Computed values

harmonic transition-state theory on optB88-vdW//rev-vdW-DF2 predicts that SiI2CH3* → CH3* + SiI2* on the Mo/Si-terminated tetragonal MoSi2(110) surface (remark: the same calculation in rev-vdW-DF2 missed its lab check on barriers) has a log10 of the rate constant of the forward reaction in s⁻¹ at 200 °C of -8.0, a log10 of the rate constant of the forward reaction in s⁻¹ at 300 °C of -4.4, a log10 of the rate constant of the forward reaction in s⁻¹ at 400 °C of -1.9 and a log10 of the site-normalized backward rate constant in s⁻¹ at unit coverages, 300 °C of 2.6.
harmonic transition-state theory on RPBE//rev-vdW-DF2 predicts that the reaction IrO(chd)* → Ir(chd)* + O* on Ir(100) (chd: 1,3-cyclohexadiene) has a log10 of the rate constant of the forward reaction in s⁻¹ at 200 °C of 6.2, a log10 of the rate constant of the forward reaction in s⁻¹ at 300 °C of 7.4, a log10 of the rate constant of the forward reaction in s⁻¹ at 400 °C of 8.2 and a log10 of the site-normalized backward rate constant in s⁻¹ at unit coverages, 300 °C of 0.8.
harmonic transition-state theory on RPBE//rev-vdW-DF2 gives chd* → cyclo[CH2CHCHCHCHCH]* + H* on Mo(110) with 1.8 CH2CHCHCH2 nm⁻² preadsorbed (1.12 nm² cell, chd: 1,3-cyclohexadiene) (remark: the layer has a lower arrangement that the search missed; may be too fast, as any rise to the separated fragments isn't counted) a log10 of the rate constant of the forward reaction in s⁻¹ at 200 °C of 11.5, a log10 of the rate constant of the forward reaction in s⁻¹ at 300 °C of 11.8 and a log10 of the rate constant of the forward reaction in s⁻¹ at 400 °C of 12.1.
harmonic transition-state theory on RPBE//rev-vdW-DF2 predicts that BH3* → BH2* + H* on Ru(0001) precovered with 6.9 Cl/nm² (supercell area of 1.02 nm²) (remark: the saddle has no imaginary mode on a rigid slab; the saddle is mainly another motion than the bond's breaking) has a log10 of the rate constant of the forward reaction in s⁻¹ at 200 °C of 11.6, a log10 of the rate constant of the forward reaction in s⁻¹ at 300 °C of 11.9, a log10 of the rate constant of the forward reaction in s⁻¹ at 400 °C of 12.0 and a log10 of the site-normalized backward rate constant in s⁻¹ at unit coverages, 300 °C of 9.3.